HSE06 hybrid DFT predicts that tantalum dioxychloride (Cmcm, orthorhombic) has a calculated direct gap E<sub>g</sub>^dir of 3.60 eV, a bandgap calculated with spin–orbit coupling (SOC) of 3.56 eV and a calculated SOC-corrected minimum direct gap of 3.56 eV.
r2SCAN meta-GGA predicts that Y<sub>6</sub>C<sub>2</sub>Te<sub>3</sub>S (C2/m, monoclinic) has a Bader volume averaged over Y sites of 15.6 Å³, a Bader volume averaged over C sites of 23.1 Å³, a Bader volume averaged over Te sites of 37.3 Å³ and a Bader volume averaged over S sites of 27.5 Å³.
r2SCAN meta-GGA gives Os<sub>4</sub>Sr<sub>7</sub>O<sub>19</sub> (C2/m, monoclinic) a N(E<sub>F</sub>) with SOC of 0.32 per eV per atom.
r2SCAN meta-GGA gives Zr<sub>2</sub>SiSb<sub>3</sub> (P-4m2, tetragonal) a Bader volume averaged over Zr sites of 15.1 Å³, a Bader volume averaged over Si sites of 20.1 Å³ and a Bader volume averaged over Sb sites of 27.6 Å³.
r2SCAN meta-GGA predicts that Pu<sub>3</sub>NiCs<sub>2</sub>O<sub>12</sub> (R-3m, rhombohedral) has an effective density of states at the valence band edge at room temperature of 4.5e+19 cm^-3, an energy separation to the next valence band of the same spin of 0.53 eV and an energy separation between the spin-up and spin-down valence-band maxima of 0.39 eV.
r²SCAN+rVV10 gives vacancy-ordered double perovskite cesium tellurium iodide a splitting of the top two valence bands of 0.00 eV.
r2SCAN meta-GGA gives AgScW2O8 (C2/c) an electron effective mass at 10° from [101] of 1.8 m_e, a m<sub>e</sub>* along b of 2.1 m_e and an electron effective mass at 26° from [10−1] of 3.7 m_e.
r2SCAN meta-GGA predicts that Dion–Jacobson layered perovskite Ta<sub>2</sub>LaCsO<sub>7</sub> has an electron occupation of the 5p subshell per cesium atom of 6.0, an occupied Cs 5p band center relative to the valence band maximum of -6.17 eV, an electron occupation of the 5d subshell per lanthanum atom of 1.1, an occupied La 5d band center relative to the valence band maximum of -2.74 eV, an electron occupation of the 4f subshell per lanthanum atom of 0.2 and an occupied La 4f band center relative to the valence band maximum of -1.67 eV.